DFT results

As4S4 (201) (C2/c) | r2SCAN+rVV10 | surface energy: 0.19 J m⁻²
Sc12Ni6In (Im-3) | r²SCAN | bulk modulus B0: 81 GPa
AgMgInSe3 (C2221) | DD-RSH-CAM | calculated electronic band gap from the dielectric-dependent range-separated hybrid DD-RSH-CAM: 2.27 eV
Hf4TaN4 (I4/m) | PBEsol | shear modulus: 155 GPa | elastic modulus (E): 389 GPa